{"compound": "amorphous InGaZnO4", "system": "O atom (bonded to 3 In and 1 Zn at 2.13 to 2.18 Å), quenched, defect-free, sample ID 1", "method": "r2SCAN with semicore states", "remark": "such values missed their lab check; a learned potential made the glass", "C_Q (e²qQ/h) of ¹⁷O [MHz]": 2.52}